compound  system  functional  remark  oxygen-17 quadrupolar coupling C_Q [MHz]  electric field gradient asymmetry parameter
amorphous InGaZnO₄ (a-InGaZnO₄)  O atom (bonded to 2 In and 2 Zn; 2.63 Å from the defect) at an O vacancy holding two H (charge 0; as two H on metals; the missing O was bonded to 1 In and 2 Ga; nearest metals Ga at 2.0 Å, Ga at 2.0 Å, In at 2.4 Å, Zn at 2.9 Å and Zn at 3.0 Å)  DFT (r2SCAN)  such values missed their lab check; a learned potential made the glass  1.73  0.50